Computed values

[r2SCAN+rVV10] amorphous InGaZnO4 with 6.9 OH per nm², band of the In-O stretch of OH bonded to Ga and In (mixed with the Ga-O stretch of OH bonded to Ga and In; one mode per cell) at the reacting site before the step O-H* + O-AlMe2* → (O)2AlMe* + CH4 (earlier: AlMe3 monomer binds at O-H and loses Me as CH4), 1.2 nm² cell (remark: one small patch, and a learned potential made the glass; noisy force constants): axial component of the bond's Cartesian interatomic force constant = 9.3 eV/Å²